DFT results

At the r²SCAN+rVV10 on rescaled r²SCAN geometries level, the V_Ti–Ar complex in orthorhombic titanium disilicide [Fddd] (4 Ti and 10 Si around Ar, with one Si hop giving V_Si + Si_Ti) (remark: not checked against measurements; the small cell strains the interstitial, raising its energy) shows an interstitial Ar–vacancy binding energy without zero-point correction (positive = attractive) of 3.07 eV and an Ar–vacancy binding energy (relative to interstitial Ar, positive for attraction, with r2SCAN ZPE correction) of 3.07 eV.